Computed values

orthorhombic GaInAsSb [No. 25], -0.75% biaxial strain in the (001) plane; PBEsol; computed band gap 0.00 eV
orthorhombic NbTaO$_5$ [No. 31], +3% biaxial strain in the (001) plane; r2SCAN; computed band gap 2.67 eV
cubic MnRb$_2$F$_6$ [No. 225], -0.8% biaxial strain in the (111) plane; r2SCAN; computed band gap 3.54 eV
Mg2Cd2Se3Te [P3m1], +2.4% biaxial strain in the (0001) plane; PBE; computed band gap 0.97 eV
tetragonal Fe$_2$KAs$_2$ [No. 139], -4.5% uniaxial strain along [110]; PBE; computed band gap 0.00 eV [lab value: unstrained Fe2KAs2 (I4/mmm): band gap = 0 eV (a metal, no gap)]
Cs2PbSnBr6 [P4/mmm], -1.2% biaxial strain in the (110) plane; GLLB-SC; computed band gap 1.90 eV
tetragonal PbSnZr$_2$Ba$_4$O$_{12}$ [No. 139], +3.38% shear strain between [110] and [001]; HSEsol; computed band gap 2.63 eV
cubic MoTiPb$_2$O$_6$ [No. 225]; LDA; computed band gap 0.00 eV
B-Nb2O5 [C2/c], +1.6% uniaxial strain along [010]; PBE; computed band gap 2.58 eV [lab value: unstrained Nb2O5 (amorphous): band gap = 3.4 eV]
orthorhombic V$_2$TiHfSi$_4$ [No. 47]; PBE; computed band gap 0.00 eV
Ge2Sc2Te5 [P-3m1], P-3m1 order with 29% unlike pairs; HSE06; computed band gap 1.04 eV
tetragonal Zr$_2$SrCaO$_6$ [No. 123], at 3 GPa; PBE; computed band gap 3.34 eV